Q: What does HSE06-D3(BJ) give for the band of the umbrella of CH3 bonded to Si (3 modes per cell) at the reacting site after the step O-H* + SiMe3(NMe2) → O-SiMe3* + HNMe2 on α-quartz SiO2(10-10) with 7.6 vicinal silanols per nm² (1.3 nm² cell) (remark: such values missed their lab check in r2SCAN+rVV10; the product may have lower forms)?
A: The harmonic wavenumber (intensity-weighted mean) is 1279 cm-1.

Q: What does r2SCAN+rVV10 give for the band of the wag of SiH2 bonded to Cl and O (mixed with the scissor of SiH2 bonded to Cl and O; one mode per cell) at the reacting site after the step O-H* + SiH2Cl2 → O-SiH2Cl* + HCl on hydroxylated α-Al2O3(0001), with 15.3 bridging OH per nm² (1.4 nm² cell) (remark: such values missed their lab check in r2SCAN+rVV10; the product may have lower forms)?
A: The harmonic wavenumber is 918 cm-1 and the harmonic wavenumber with D in place of H is 693 cm-1.

Task: estimate the r2SCAN+rVV10 result for the band of the antisymmetric N-H stretch of weakly hydrogen-bonded NH2 bonded to Hf and Si (one mode per cell) at the reacting site before the step N-Hf(NH2)(NEtMe)2* + NH3 → N-Hf(NH2)2(NEtMe)* + HNEtMe (earlier: Hf(NEtMe)4 binds at N-H and loses NEtMe as HNEtMe, then NH3 replaces the grafted group's NEtMe with NH2, releasing HNEtMe) on β-phase Si3N4 (0001) surface with areal densities of 6.0 NH2/nm² and 6.0 NH/nm² (1.5 nm² per periodic cell) (remark: such values missed their lab check in r2SCAN+rVV10).
Answer: harmonic wavenumber 3533 cm-1 and harmonic wavenumber with D in place of H 2599 cm-1

Q: What does PBEsol at r2SCAN's lattice give for As on Si's site next to Mg on Si's site in 4H-SiC (P63mc) (4H polytype, charge -1, C1 symmetry, local vibrational mode: the 2nd highest of 5, mostly of atoms other than the defect's Mg, in a phonon gap) (remark: its lab check passed, but had no case like this; the structure may be metastable in r2SCAN)?
A: The harmonic wavenumber is 693 cm-1.

Q: What does r2SCAN meta-GGA give for In on Zn's site next to Li on Zn's site in zinc-blende ZnSe (F-43m) (charge 0, Cs symmetry, local vibrational mode: the 2nd highest of 3)?
A: The harmonic wavenumber is 399 cm-1, the harmonic wavenumber (64-site cell, one k-point) is 412 cm-1 and the harmonic wavenumber (⁶Li in place of ⁷Li at the defect's Li) is 429 cm-1.

Task: estimate the DFT (PBEsol) result for the band of the Hf-N stretch of N bonded to two C and Hf (mixed with the rock of CH3 bonded to N; rock of CH3 bonded to C; one mode per cell) at the reacting site after the step N-H* + Hf(NEtMe)4 → N-Hf(NEtMe)3* + HNEtMe on AlN(10-10), with one NH2 on each top Al and one H on each top N (0.9 nm² cell) (remark: the product may have lower forms).
Answer: harmonic wavenumber 541 cm-1

Q: What does RPBE give for C on S's site next to Cl on S's site in 2H-MoS2 (P63/mmc) (2H polytype, at the measured lattice, charge 0, C3v symmetry, local vibrational mode: the 2nd highest of 2)?
A: The harmonic wavenumber is 588 cm-1.

Q: What does PBEsol at r2SCAN's lattice give for a C–N defect pair (C_O–N_O) in hafnium(IV) oxide (Pca2_1) (charge 0, at a 4-fold site of O, C1 symmetry, local vibrational mode: the only one, mainly a stretch of N-C) (remark: its lab check passed, but had no case like this)?
A: The harmonic wavenumber is 1011 cm-1.

Task: estimate the RPBE at r2SCAN's lattice result for a Be–S defect pair (Be_In–S_P) in indium monophosphide (charge 0, C3v symmetry, local vibrational mode: the 3rd highest of 6, mostly of atoms other than the defect's Be, 2-fold degenerate, in a phonon gap) (remark: its lab check passed, but had no case like this).
Answer: harmonic wavenumber (64-site cell, one k-point) 251 cm-1

Task: estimate the rev-vdW-DF2 result for the band of the twist of CH2 bonded to C and N (mixed with the rock of CH3 bonded to C; the lower in wavenumber of 2 such; one mode per cell) at the reacting site before the step O-H* + O-SiH2(NEt2)* → (O)2SiH2* + HNEt2 (earlier: SiH2(NEt2)2 binds at O-H and loses NEt2 as HNEt2) on amorphous InGaZnO4 with 6.9 OH per nm² (1.2 nm² cell) (remark: such values missed their lab check in r2SCAN+rVV10; one small patch, and a learned potential made the glass).
Answer: harmonic wavenumber 1277 cm-1

Task: estimate the HSE06 at r2SCAN's lattice result for Al on Y's site next to interstitial O in cubic Y2O3 (Ia-3) (charge -2, C1 symmetry, local vibrational mode: the 3rd highest of 5, mainly a stretch of O-Al) (remark: its lab check passed, but had no case like this).
Answer: harmonic wavenumber 702 cm-1

Q: What does rev-vdW-DF2 give for the band of the bend of CH bonded to two C and Rh (mixed with the C-C stretch of CH bonded to two C and Rh; the highest in wavenumber of 6 such; 2 modes per cell) at the reacting site before the step C5H5* + H* → CpH (earlier: CpH dissociates at a bond to H) on bare rhodium (111) substrate (1.0 nm² per periodic cell) (remark: such values missed their lab check in r2SCAN+rVV10)?
A: The harmonic wavenumber (intensity-weighted mean) is 1337 cm-1.

Q: What does rev-vdW-DF2 give for the band of the Si-H stretch of SiH bonded to Ge and two Si (one mode per cell) beside the reacting site before the step Si2H6(g) → Si2H5* + H* (at two bonded surface atoms (bare Ge and bare Ge)) on otherwise H-terminated Si(110) (1.3 nm² per periodic cell)?
A: The harmonic wavenumber is 2049 cm-1.

Q: What does RPBE give for a B–Si defect pair (B_Ge–Si_Ge) in germanium (at the measured lattice, charge -1, C3v symmetry, local vibrational mode: the 3rd highest of 4, 2-fold degenerate)?
A: The harmonic wavenumber (64-site cell, one k-point) is 351 cm-1.

Task: estimate the r2SCAN+rVV10 result for the band of the Si-C stretch of CH3 bonded to Si (one mode per cell) at the reacting site before the step F* + SiMe3* → SiMe3F (earlier: SiMe3F dissociates at its bond to F) on bare molybdenum (110) substrate (1.1 nm² per periodic cell) (remark: such values missed their lab check in r2SCAN+rVV10).
Answer: harmonic wavenumber 664 cm-1

Task: estimate the r2SCAN meta-GGA result for a C–H defect pair (C_B–H_i) in zincblende boron nitride (charge -2, C1 but nearly Cs symmetry, local vibrational mode: the highest of 3, mainly a stretch of C-H).
Answer: harmonic wavenumber 3518 cm-1, harmonic wavenumber (D in place of the defect's H) 2577 cm-1 and harmonic wavenumber (¹³C in place of ¹²C at the defect's C) 3509 cm-1

Q: What does DFT (PBEsol) give for the band of the umbrella of CH3 bonded to N (mixed with the antisymmetric deformation of CH3 bonded to Si; 2 modes per cell) at the reacting site after the step SiMe3* → SiMe2* + Me* (earlier: SiMe3(NMe2) dissociates at its bond to NMe2) on bare iridium (111) substrate (1.0 nm² per periodic cell) (remark: such values missed their lab check in r2SCAN+rVV10; the product may have lower forms)?
A: The harmonic wavenumber (intensity-weighted mean) is 1376 cm-1.

Q: What does DFT (PBEsol) give for the band of the symmetric Hf-O stretch of O bonded to Hf and three La (mixed with the La-O stretch of O bonded to Hf and three La; one mode per cell) at the reacting site after the step O-H* + O-HfCl3* → (O)2HfCl2* + HCl (earlier: HfCl4 binds at O-H and loses Cl as HCl) on hydroxylated hexagonal La2O3(0001), with 10.0 OH per nm² (1.2 nm² cell) (remark: such values missed their lab check in r2SCAN+rVV10; one of several forms of this termination; the product may have lower forms)?
A: The harmonic wavenumber is 651 cm-1.

Q: What does HSE06 at r2SCAN's lattice give for a vacancy–H defect pair (V_O–H_i) in wurtzite beryllium monoxide (charge -1, Cs symmetry, local vibrational mode: the 3rd highest of 3)?
A: The harmonic wavenumber is 1493 cm-1.

Task: estimate the rev-vdW-DF2 result for the band of the bend of CH bonded to two C and two Ru (mixed with the bend of CH bonded to two C and Ru; the higher in wavenumber of 2 such; one mode per cell) at the reacting site after the step RuCp2 → Ru(C5H5)* + C5H5* on bare ruthenium (0001) substrate (1.0 nm² per periodic cell) (remark: such values missed their lab check in r2SCAN+rVV10; the product may have lower forms).
Answer: harmonic wavenumber 865 cm-1

Task: estimate the HSE06 at r2SCAN's lattice result for a P–F defect pair (P_N–F_i) in gallium mononitride (charge -1, Cs symmetry, local vibrational mode: the highest of 9, mostly of atoms other than the defect's F) (remark: the structure may be metastable in r2SCAN).
Answer: harmonic wavenumber 810 cm-1

Task: estimate the r2SCAN+rVV10 result for the band of the symmetric W-O stretch of O bonded to Mo and two W (mixed with the Mo-O stretch of O bonded to Mo and two W; one mode per cell) at the reacting site before the step MoO2Cl* → MoO2* + Cl* (earlier: MoO2Cl2 dissociates at its bond to Cl) on bare tungsten (110) substrate (1.1 nm² per periodic cell) (remark: such values missed their lab check in r2SCAN+rVV10; other bonds also changed, which the equation doesn't show).
Answer: harmonic wavenumber 441 cm-1

Task: estimate the DFT (PBEsol) result for the band of the bend of SiH bonded to Ge and two Si (mixed with the bend of SiH bonded to three Si; 2 modes per cell) at the reacting site before the step H* + H* → H2(g) (at the two atoms of one dimer (Si-H and Si-H)) on otherwise clean Si0.75Ge0.25(001)-2×1 (2.4 nm² cell).
Answer: harmonic wavenumber (intensity-weighted mean) 575 cm-1

Q: What does r2SCAN+rVV10 give for the band of the antisymmetric deformation of CH3 bonded to Si (mixed with the antisymmetric deformation of CH3 bonded to N; 7 modes per cell) at the reacting site after the step SiMe3(NMe2) → SiMe3* + NMe2* on bare InAs(110) (1.6 nm² cell) (remark: the product may have lower forms)?
A: The harmonic wavenumber (intensity-weighted mean) is 1433 cm-1 and the harmonic wavenumber with D in place of H is 1034 cm-1.